La4MnOS6 [P6_3mc, hexagonal] by DFT (r2SCAN) (remark: without LO-TO splitting) → highest-frequency Γ mode without LO–TO splitting 377 cm⁻¹
SrCuIrO6 [C2, monoclinic] by r2SCAN and HSE06 → highest polar LO phonon frequency 818 cm⁻¹
CaAg2SiS4 [I222, orthorhombic] by DFT (r2SCAN) → Raman shift of the strongest line 390 cm⁻¹, area fraction of the most intense Raman line in per cent 42, Raman scattering efficiency S of the strongest mode 1100 ×10⁻⁹ per cm per sr, Raman scattering efficiency dS/dΩ summed over all modes 2600 ×10⁻⁹ per cm per sr, average electronic permittivity εel 5.95
SrAu3In3 [Pmmn, orthorhombic] by DFT (r2SCAN) → root mean square displacement (RMSD) of Sr along the crystallographic a axis at 298 K 0.115 Å, b-axis RMS displacement of Sr at 298 K 0.122 Å, r.m.s. amplitude of thermal vibration of Sr along the c-axis at T = 298 K 0.124 Å, root mean square displacement (RMSD) of Au along the crystallographic a axis at 298 K 0.116 Å, b-axis RMS displacement of Au at 298 K 0.133 Å, r.m.s. amplitude of thermal vibration of Au along the c-axis at T = 298 K 0.121 Å
NaBa3BiO6 [R-3c, rhombohedral], conduction electrons by r2SCAN+SOC → thermoelectric power (TEP) at 600 K with doping of 1e+18 per cubic centimetre -518 uV/K, thermoelectric power (TEP) at 600 K with doping of 1e+19 per cubic centimetre -322 uV/K, thermoelectric power (TEP) at 600 K with doping of 1e+20 per cubic centimetre -145 uV/K, thermoelectric power (TEP) at 600 K with doping of 1e+21 per cubic centimetre -36 uV/K
Ca2MnSbO6 [P2_1/m, monoclinic] by r2SCAN+U and HSE06 → static εr 18
K2SrCr2O8 [R-3m, rhombohedral], conduction electrons by r2SCAN+SOC → thermoelectric power (TEP) at 900 K with doping of 1e+18 per cubic centimetre -836 uV/K, thermoelectric power (TEP) at 900 K with doping of 1e+19 per cubic centimetre -638 uV/K, thermoelectric power (TEP) at 900 K with doping of 1e+20 per cubic centimetre -439 uV/K, thermoelectric power (TEP) at 900 K with doping of 1e+21 per cubic centimetre -241 uV/K
SrLaAlS4 [P2_1/m, monoclinic] by DFT (r2SCAN) (remark: has imaginary modes) → wavenumber of the most imaginary phonon mode -58 cm⁻¹, ω_max 517 cm⁻¹, highest LO phonon frequency at Γ 517 cm⁻¹
ordered Mg0.5Zn0.5S [P3m1, trigonal] by DFT (r2SCAN) → largest linear electro-optic coefficient 1.51 pm/V, max. electro-optic FOM (n³r) 14.7 pm/V, highest n³r normalized by the relative permittivity in the field direction 1.94 pm/V
Ba3Ti2VO8 [P-3m1, trigonal] by r2SCAN+U (remark: has imaginary modes) → wavenumber of the most imaginary phonon mode -74 cm⁻¹, ω_max 890 cm⁻¹, highest LO phonon frequency at Γ 880 cm⁻¹
ZrTa3C4 [Pm-3m, cubic] by PBEsol+SOC → plasma frequency ωp 7.1 eV, square root of the mean-square Fermi velocity 0.85 ×10⁶ m/s, electron–phonon coupling-weighted log-average phonon energy ħω_log 25 meV, coupling-weighted RMS phonon energy 42 meV, product λ⟨ω²⟩ of electron-phonon coupling strength and mean-square phonon energy 1200 meV², energy below which phonons contribute 50% of the EPC constant λ 18 meV
δ-AuSn by PBEsol+SOC → superconducting energy gap 0.073 meV, London magnetic penetration depth 34 nm, coherence length in the superconducting state 2200 nm, electronic specific heat coefficient γ including electron-phonon enhancement 2.4 mJ/(K² mol of formula units), Fermi-level density of states g(EF) summed over spin 0.34 per eV per atom, plasma frequency ωp 7.0 eV
Hf2GaN [P63/mmc] by DFT (r2SCAN) → electrical resistivity at 300 K 22 μΩ cm
Ba2YAg5S6 [C2/m, monoclinic] by r2SCAN+SOC → undoped conductivity σ divided by scattering time τ at 900 K 0.00022 ×10¹⁸ per Ω m s
Cu6Zn [R-3, rhombohedral] by DFT (r2SCAN) → ħω_ph at 50% of cumulative ρ(77 K) 16 meV
ZnBeSe2 [I-42d, tetragonal], conduction electrons by HSE06+SOC → largest ratio of power factor to scattering time at room temperature 8.0 ×10¹⁰ W/(m K² s), largest ratio of power factor to scattering time at 600 K 27 ×10¹⁰ W/(m K² s), largest ratio of power factor to scattering time at 900 K 53 ×10¹⁰ W/(m K² s)
Ba3Si6O9N4 [P3], at 600 K by DFT (r2SCAN) → phonon thermal conductivity 2.1 W/(m·K), isotope-pure lattice thermal conductivity (LTC) 2.1 W/(m·K), κL at 100 nm grain size 1.7 W/(m·K), thermal diffusivity of the lattice 0.81 mm²/s, heat capacity at constant volume (Cv) 2.55 MJ/(m³ K), heat-capacity-weighted anharmonic linewidth-to-frequency ratio in percent 3.2
kesterite Cu2ZnGeS4 [I-4, tetragonal] by DFT (r2SCAN) → r.m.s. amplitude of thermal vibration of Cu along the c-axis at T = 298 K 0.117 Å, Cu RMS displacement ⊥ c at 298 K 0.117 Å, r.m.s. amplitude of thermal vibration of Zn along the c-axis at T = 298 K 0.102 Å, Zn RMS displacement ⊥ c at 298 K 0.104 Å, r.m.s. amplitude of thermal vibration of Ge along the c-axis at T = 298 K 0.082 Å, Ge RMS displacement ⊥ c at 298 K 0.083 Å
Sr3Lu4O9 [R32, rhombohedral], p-type conduction by r2SCAN+SOC (remark: The holes are so heavy that they may hop rather than move in bands, which the calculation assumes) → thermoelectric power (TEP) at 600 K with doping of 1e+18 per cubic centimetre 805 uV/K, thermoelectric power (TEP) at 600 K with doping of 1e+19 per cubic centimetre 606 uV/K, thermoelectric power (TEP) at 600 K with doping of 1e+20 per cubic centimetre 409 uV/K, thermoelectric power (TEP) at 600 K with doping of 1e+21 per cubic centimetre 216 uV/K
Li2CdSiO4 [Pmn21] by DFT (r2SCAN) → isochoric specific heat capacity (298 K) 0.633 J g⁻¹ K⁻¹
Bi2MgO6 [P4_2/mnm, tetragonal] by DFT (r2SCAN) → average linear CTE at 100 K 1.3 10⁻⁶/K, average linear CTE at 200 K 4.0 10⁻⁶/K, average linear CTE at room temperature 5.8 10⁻⁶/K, average linear CTE at 400 K 6.7 10⁻⁶/K, average linear CTE at 500 K 7.2 10⁻⁶/K, average linear CTE at 700 K 7.8 10⁻⁶/K
Nb2CTeS [P3m1, trigonal] by PBEsol+SOC → resistivity ρa at room temperature 74 μΩ cm, c-axis resistivity at room temperature 380 μΩ cm
beta-K2Te2 [P63/mmc] by r2SCAN+rVV10 and r2SCAN → frequency of the most intense IR-active phonon 132 cm⁻¹, integrated intensity of the strongest infrared absorption band 90.6 km/mol, sum of IR intensities 224 km/mol, highest polar LO phonon frequency 149 cm⁻¹
Ba3Sb2P [P-62m, hexagonal], conduction electrons by HSE06+SOC → thermoelectric power (TEP) at 600 K with doping of 1e+18 per cubic centimetre -551 uV/K, thermoelectric power (TEP) at 600 K with doping of 1e+19 per cubic centimetre -360 uV/K, thermoelectric power (TEP) at 600 K with doping of 1e+20 per cubic centimetre -186 uV/K, thermoelectric power (TEP) at 600 K with doping of 1e+21 per cubic centimetre -46 uV/K
PdAu2F6 [P-1, triclinic] by HSE06+SOC → carrier concentration n = p in the undoped material at 900 K 7.6e+15 per cm³
Tl3V5O14 [P31m, trigonal], conduction electrons by r2SCAN+SOC → thermoelectric power (TEP) at 600 K with doping of 1e+18 per cubic centimetre -758 uV/K, thermoelectric power (TEP) at 600 K with doping of 1e+19 per cubic centimetre -560 uV/K, thermoelectric power (TEP) at 600 K with doping of 1e+20 per cubic centimetre -361 uV/K, thermoelectric power (TEP) at 600 K with doping of 1e+21 per cubic centimetre -163 uV/K
β-HfNBr [R-3m], at 600 K by r2SCAN+rVV10 → frequency below which phonons contribute 50% of κL 77 cm⁻¹, frequency below which phonons contribute 90% of κL 162 cm⁻¹
Ba5Ho8Zn4O21 [I4/m] by DFT (r2SCAN) (remark: without LO-TO splitting) → highest-frequency Γ mode without LO–TO splitting 605 cm⁻¹
K2Cu2GeS4 [P2/c, monoclinic] by DFT (r2SCAN) → root mean square displacement (RMSD) of K along the crystallographic a axis at 298 K 0.160 Å, b-axis RMS displacement of K at 298 K 0.142 Å, r.m.s. amplitude of thermal vibration of K along the c-axis at T = 298 K 0.160 Å, root mean square displacement (RMSD) of Cu along the crystallographic a axis at 298 K 0.176 Å, b-axis RMS displacement of Cu at 298 K 0.147 Å, r.m.s. amplitude of thermal vibration of Cu along the c-axis at T = 298 K 0.137 Å
Rb3ScCl6 [Fm-3m, cubic], p-type conduction by HSE06+SOC → largest ratio of power factor to scattering time at room temperature 19 ×10¹⁰ W/(m K² s), largest ratio of power factor to scattering time at 600 K 23 ×10¹⁰ W/(m K² s), largest ratio of power factor to scattering time at 900 K 24 ×10¹⁰ W/(m K² s)
YPt2B [P6_222, hexagonal], p-type conduction by r2SCAN+SOC (remark: The undoped crystal's own electrons and holes change the coefficient by 10 μV/K or more up to 10²¹ per cm³ at 300 K, up to 10²¹ at 600 K and up to 10²¹ at 900 K, and the second set's often at heavier doping and lower temperature too. Those values, of which some even have their sign reversed, hang on the overlap, and on giving electrons and holes the same relaxation time. r2SCAN can close a real gap. HSE06 gives these bands no gap) → thermoelectric power (TEP) at 900 K with doping of 1e+18 per cubic centimetre -30 uV/K, thermoelectric power (TEP) at 900 K with doping of 1e+19 per cubic centimetre -30 uV/K, thermoelectric power (TEP) at 900 K with doping of 1e+20 per cubic centimetre -26 uV/K, thermoelectric power (TEP) at 900 K with doping of 1e+21 per cubic centimetre 7 uV/K
SrTb2S4 [Pnma], at 300 K by DFT (r2SCAN) → phonon thermal conductivity 2.1 W/(m·K), isotope-pure lattice thermal conductivity (LTC) 2.1 W/(m·K), κL at 100 nm grain size 1.5 W/(m·K), thermal diffusivity of the lattice 1.4 mm²/s, heat capacity at constant volume (Cv) 1.56 MJ/(m³ K), heat-capacity-weighted anharmonic linewidth-to-frequency ratio in percent 2.3